amorphous-phase InGaZnO4, In atom (bonded to 5 O; to 6 O without the defect; 2.19 Å from the defect) at an O vacancy (charge +2; the missing O was bonded to 3 In and 1 Ga; nearest metals Ga at 2.2 Å, In at 2.2 Å, In at 2.3 Å, In at 2.6 Å and Ga at 3.4 Å) by DFT (r2SCAN) (remark: such values missed their lab check, which had only other elements; a learned potential made the glass) => indium-115 quadrupolar coupling C_Q 195 MHz, EFG asymmetry parameter η 0.24